{"compound": "lithium trihydrogen selenite (Li(H₂SeO₃)(HSeO₃))", "space_group": "Pc, monoclinic", "method": "r2SCAN+D4", "lattice parameter along the a axis [Å]": 5.409, "unit-cell edge length b [Å]": 7.849, "unit-cell edge length c [Å]": 7.078, "β [degrees]": 122.60}
{"compound": "Ag₆Mo₁₀O₃₃", "space_group": "P1̄, triclinic", "method": "BLYP", "remark": "it relaxed far from the starting structure", "lattice parameter along the a axis [Å]": 7.726, "unit-cell edge length b [Å]": 8.853, "unit-cell edge length c [Å]": 12.381, "angle between the b and c axes [degrees]": 87.94, "β [degrees]": 76.12, "unit cell angle ∠(a, b) [degrees]": 76.89}